formula	symmetry	method	result	measured
VLuN$_{2}$	P6$_{3}$/mmc, hexagonal	DFT (PBEsol)	c$_{44}$ 175.4 GPa; ν (Hill average) 0.220; aggregate compressional wave velocity V$_{P}$ 6.907 km/s; S-wave velocity of the polycrystalline material 4.136 km/s; θ$_{D}$ from the mean sound velocity 625.4 K	-
Ba4SrAu2S8	I4/mmm	DFT (PBEsol)	c$_{44}$ 21.50 GPa; maximum zone-centre phonon frequency ω$_{max}$ of the modelled cell 318.2 cm^-1; ν (Hill average) 0.304; aggregate compressional wave velocity V$_{P}$ 3.825 km/s; S-wave velocity of the polycrystalline material 2.030 km/s; θ$_{D}$ from the mean sound velocity 227.8 K	-
ZrMgBaSe$_{4}$	P4/nbm, tetragonal	PET-OMAD-S+D3(BJ) (machine-learned potential)	c$_{44}$ 4.38 GPa; ν (Hill average) 0.336; aggregate compressional wave velocity V$_{P}$ 3.031 km/s; S-wave velocity of the polycrystalline material 1.507 km/s; θ$_{D}$ from the mean sound velocity 163.7 K	-
AlGa$_{2}$ScN$_{4}$	I-4, tetragonal	MACE-MPA-0 (machine-learned potential)	c$_{44}$ 113.5 GPa; ν (Hill average) 0.286; aggregate compressional wave velocity V$_{P}$ 7.573 km/s; S-wave velocity of the polycrystalline material 4.149 km/s; θ$_{D}$ from the mean sound velocity 601.2 K	-
Ba$_{3}$NF$_{3}$	Pm-3m, cubic	DFT (PBEsol)	c$_{44}$ 20.99 GPa; ν (Hill average) 0.278; aggregate compressional wave velocity V$_{P}$ 4.302 km/s; S-wave velocity of the polycrystalline material 2.386 km/s; θ$_{D}$ from the mean sound velocity 277.2 K	-
PtTiZr	P4/nmm, tetragonal	EAM (force field)	c$_{44}$ 62.70 GPa; ν (Hill average) 0.403; aggregate compressional wave velocity V$_{P}$ 4.192 km/s; S-wave velocity of the polycrystalline material 1.693 km/s; θ$_{D}$ from the mean sound velocity 214.5 K	-
Sr4MgO5	I4/mmm	MACE-MPA-0 (machine-learned potential)	c$_{44}$ 58.64 GPa; ν (Hill average) 0.217; aggregate compressional wave velocity V$_{P}$ 5.953 km/s; S-wave velocity of the polycrystalline material 3.580 km/s; θ$_{D}$ from the mean sound velocity 464.4 K	-
Be4Se3O	P-43m	AM05	c$_{44}$ 81.70 GPa; ν (Hill average) 0.220; aggregate compressional wave velocity V$_{P}$ 6.528 km/s; S-wave velocity of the polycrystalline material 3.911 km/s; θ$_{D}$ from the mean sound velocity 534.7 K	-
V4MoAl	P4/mmm	PET-MAD-S 1.6 (machine-learned potential)	c$_{44}$ 51.02 GPa; ν (Hill average) 0.340; aggregate compressional wave velocity V$_{P}$ 5.953 km/s; S-wave velocity of the polycrystalline material 2.933 km/s; θ$_{D}$ from the mean sound velocity 406.0 K	-
Al$_{2}$Ga$_{4}$As$_{5}$Sb	P3m1, trigonal	DFT (PBEsol)	c$_{44}$ 30.16 GPa; ν (Hill average) 0.263; empirically estimated Vickers hardness 5.532 GPa; aggregate compressional wave velocity V$_{P}$ 4.851 km/s; S-wave velocity of the polycrystalline material 2.753 km/s; θ$_{D}$ from the mean sound velocity 317.1 K	-
Sn$_{2}$MgBeAs$_{4}$	I-4, tetragonal	PET-OMat-S+D3(BJ) (machine-learned potential)	c$_{44}$ 37.53 GPa; ν (Hill average) 0.290; aggregate compressional wave velocity V$_{P}$ 4.440 km/s; S-wave velocity of the polycrystalline material 2.416 km/s; θ$_{D}$ from the mean sound velocity 276.3 K	-
CaSrGe	F-43m, cubic	DFT (PBEsol)	c$_{44}$ 14.37 GPa; ν (Hill average) 0.255; aggregate compressional wave velocity V$_{P}$ 4.201 km/s; S-wave velocity of the polycrystalline material 2.411 km/s; θ$_{D}$ from the mean sound velocity 248.3 K	-
YMg$_{2}$Sr	Fm-3m, cubic	DFT (PBEsol)	c$_{44}$ 28.09 GPa; free-carrier plasma energy averaged over all directions 3.502 eV; ρ$_{0λ}$ averaged over transport directions 14.55 10⁻¹⁶ Ω m²; ν (Hill average) 0.277; aggregate compressional wave velocity V$_{P}$ 4.123 km/s; S-wave velocity of the polycrystalline material 2.289 km/s	-
Zn$_{7}$Se$_{2}$Te$_{5}$	R3m, rhombohedral	Stillinger-Weber (force field)	c$_{44}$ 24.31 GPa; ν (Hill average) 0.322; aggregate compressional wave velocity V$_{P}$ 4.288 km/s; S-wave velocity of the polycrystalline material 2.197 km/s; θ$_{D}$ from the mean sound velocity 245.1 K	-
half-Heusler HfIrSb	F-43m	DFT (r2SCAN)	c$_{44}$ 83.96 GPa; ν (Hill average) 0.300; aggregate compressional wave velocity V$_{P}$ 4.599 km/s; S-wave velocity of the polycrystalline material 2.459 km/s; θ$_{D}$ from the mean sound velocity 297.5 K	-
Y$_{3}$AsS$_{2}$	P-3m1, trigonal	PET-OMat-S (machine-learned potential)	c$_{44}$ 68.36 GPa; ν (Hill average) 0.273; aggregate compressional wave velocity V$_{P}$ 5.386 km/s; S-wave velocity of the polycrystalline material 3.008 km/s; θ$_{D}$ from the mean sound velocity 354.2 K	-
GaY$_{5}$	P4/mmm, tetragonal	SevenNet-0 (machine-learned potential)	c$_{44}$ 5.01 GPa; ν (Hill average) 0.431; aggregate compressional wave velocity V$_{P}$ 3.320 km/s; S-wave velocity of the polycrystalline material 1.154 km/s; θ$_{D}$ from the mean sound velocity 126.1 K	-
Ti$_{3}$C$_{2}$N	I4/mmm, tetragonal	PET-OMAD-S (machine-learned potential)	c$_{44}$ 140.3 GPa; ν (Hill average) 0.237; aggregate compressional wave velocity V$_{P}$ 9.644 km/s; S-wave velocity of the polycrystalline material 5.659 km/s; θ$_{D}$ from the mean sound velocity 876.7 K	-
ScSrSb	P4/nmm, tetragonal	PET-OMAD-S (machine-learned potential)	c$_{44}$ 27.17 GPa; ν (Hill average) 0.224; aggregate compressional wave velocity V$_{P}$ 4.089 km/s; S-wave velocity of the polycrystalline material 2.439 km/s; θ$_{D}$ from the mean sound velocity 261.8 K	-
Ti5WCu2	I4/mmm	PET-OMat-S (machine-learned potential)	c$_{44}$ 63.06 GPa; ν (Hill average) 0.376; aggregate compressional wave velocity V$_{P}$ 4.856 km/s; S-wave velocity of the polycrystalline material 2.168 km/s; θ$_{D}$ from the mean sound velocity 291.4 K	-
CdSiP$_{2}$	I-42d, tetragonal	DFT (PBEsol)	c$_{44}$ 54.43 GPa; maximum zone-centre phonon frequency ω$_{max}$ of the modelled cell 476.3 cm^-1; ν (Hill average) 0.290; aggregate compressional wave velocity V$_{P}$ 5.840 km/s; S-wave velocity of the polycrystalline material 3.174 km/s; θ$_{D}$ from the mean sound velocity 382.4 K	Debye temperature 282 K (chalcopyrite)
Hf$_{2}$Ta$_{2}$GeSi	P4mm, tetragonal	PET-MAD-S 1.6 (machine-learned potential)	c$_{44}$ 25.32 GPa; ν (Hill average) 0.360	-
PdSr$_{2}$Se	R-3m, rhombohedral	MACE-MPA-0 (machine-learned potential)	c$_{44}$ 23.93 GPa; ν (Hill average) 0.260; aggregate compressional wave velocity V$_{P}$ 3.534 km/s; S-wave velocity of the polycrystalline material 2.013 km/s; θ$_{D}$ from the mean sound velocity 211.0 K	-
In3B2P2As3	R3m	MACE-MPA-0 (machine-learned potential)	c$_{44}$ 16.32 GPa; ν (Hill average) 0.414; empirically estimated Vickers hardness 1.870 GPa; aggregate compressional wave velocity V$_{P}$ 4.167 km/s; S-wave velocity of the polycrystalline material 1.593 km/s; θ$_{D}$ from the mean sound velocity 191.4 K	-
SrBaNI	P-3m1	PET-MAD-S 1.6 (machine-learned potential)	c$_{44}$ 24.04 GPa; ν (Hill average) 0.257; aggregate compressional wave velocity V$_{P}$ 3.721 km/s; S-wave velocity of the polycrystalline material 2.128 km/s; θ$_{D}$ from the mean sound velocity 228.4 K	-
LiZnAs	P63/mmc	PET-OMAD-S (machine-learned potential)	c$_{44}$ 35.08 GPa; ν (Hill average) 0.178; aggregate compressional wave velocity V$_{P}$ 4.953 km/s; S-wave velocity of the polycrystalline material 3.099 km/s; θ$_{D}$ from the mean sound velocity 390.3 K	-
Nb6CN5	R32	PET-OMat-S (machine-learned potential)	c$_{44}$ 185.3 GPa; ν (Hill average) 0.228; aggregate compressional wave velocity V$_{P}$ 8.498 km/s; S-wave velocity of the polycrystalline material 5.047 km/s; θ$_{D}$ from the mean sound velocity 743.5 K	-
MgBaTe$_{2}$	R-3m, rhombohedral	PET-OMAD-S (machine-learned potential)	c$_{44}$ 23.04 GPa; ν (Hill average) 0.289; aggregate compressional wave velocity V$_{P}$ 3.470 km/s; S-wave velocity of the polycrystalline material 1.889 km/s; θ$_{D}$ from the mean sound velocity 195.6 K	-
InNi$_{2}$Mg	P6$_{3}$/mmc, hexagonal	SevenNet-0 (machine-learned potential)	c$_{44}$ 29.94 GPa; ν (Hill average) 0.349; aggregate compressional wave velocity V$_{P}$ 4.619 km/s; S-wave velocity of the polycrystalline material 2.226 km/s; θ$_{D}$ from the mean sound velocity 299.8 K	-
CuAu-ordered AlCuS$_{2}$	-	PET-OMAD-S (machine-learned potential)	c$_{44}$ 44.86 GPa; ν (Hill average) 0.335; aggregate compressional wave velocity V$_{P}$ 6.096 km/s; S-wave velocity of the polycrystalline material 3.039 km/s; θ$_{D}$ from the mean sound velocity 387.2 K	-
Cu$_{3}$Nb	P4/nmm, tetragonal	PET-OMat-S (machine-learned potential)	c$_{44}$ 76.72 GPa; ν (Hill average) 0.374; aggregate compressional wave velocity V$_{P}$ 4.810 km/s; S-wave velocity of the polycrystalline material 2.161 km/s; θ$_{D}$ from the mean sound velocity 304.5 K	-
CdAg$_{2}$GeTe$_{4}$	I-42m, tetragonal	PET-OMAD-S (machine-learned potential)	c$_{44}$ 21.11 GPa; maximum zone-centre phonon frequency ω$_{max}$ of the modelled cell 215.3 cm^-1; ν (Hill average) 0.346; aggregate compressional wave velocity V$_{P}$ 3.293 km/s; S-wave velocity of the polycrystalline material 1.598 km/s; θ$_{D}$ from the mean sound velocity 169.4 K	-